K₂TeSe₃ (P2₁/c, no. 14), As substitutional on Se (AsSe) (site 3 of 3), 1 out of 12 | TASK (remark: doubtful) | net spin moment of the cell 0.500 μB | largest spin moment on one atom 0.164 μB
RbHg₂InTe₄ (I222, no. 23), neutral Hg-on-In antisite (HgIn), calculated in a cell of 32 atoms | r²SCAN (remark: doubtful) | net spin moment of the cell 1 μB
Mg3Cd2Zn3O8 (Cm), neutral Zn vacancy (site 2 of 3), 32-atom cell | r²SCAN | net spin moment of the cell 2 μB | largest spin moment on one atom 0.378 μB
cobaltkieserite (H₂CoSO₅), N substitutional on O (NO) (next to 1 H and 1 S), 5% N substitution | r²SCAN | net spin moment of the cell 13 μB | largest spin moment on one atom 2.881 μB
Ga₄GeSiO₁₀ (P1̄, no. 2), neutral missing Ga atom (VGa) (site 1 of 2), calculated in a cell of 32 atoms | MS-PBEl | net spin moment of the cell 3 μB | largest spin moment on one atom 0.638 μB
CsLaMnCl6 (P312), In substituting for Mn, 1 in 6 | PBEsol | net spin moment of the cell 26 μB | largest spin moment on one atom 4.449 μB
CuInSiO₄ (Imma, no. 74), Al substitutional on Si (AlSi), 1 out of 6 | SCAN+rVV10 | net spin moment of the cell 0.999 μB | largest spin moment on one atom 0.252 μB
Ti₄Cr₂C₃N₃ (P3m1, no. 156), Cl substitutional on C (ClC) (site 3 of 3), 1 out of 12 | HSE06 | net spin moment of the cell 15.49 μB | largest spin moment on one atom 2.561 μB
AlVO₄ (Pnc2, no. 30), neutral Al-on-vanadium antisite (Al_V), calculated in a cell of 24 atoms | rMGGAC | net spin moment of the cell 2 μB | largest spin moment on one atom 0.568 μB
Mg₃Cd₂ZnSe₆ (P3m1, no. 156), neutral missing Cd atom (VCd) (site 2 of 2), calculated in a cell of 48 atoms | mBEEF (remark: doubtful: the moment doesn't fit the electron count, so bands are partly filled on this k-mesh) | net spin moment of the cell 1.556 μB | largest spin moment on one atom 0.265 μB
ilmenite NiTiO₃ (R3̄, no. 148), Te substitutional on Ti (TeTi), 1 out of 8 | TASK (remark: not the ground state) | net spin moment of the cell 16 μB | largest spin moment on one atom 1.681 μB
zinc-blende HgTe, Rh substitutional on Hg (RhHg), 1 out of 16 | r2SCAN+rVV10 (remark: doubtful) | net spin moment of the cell 1 μB | largest spin moment on one atom 0.553 μB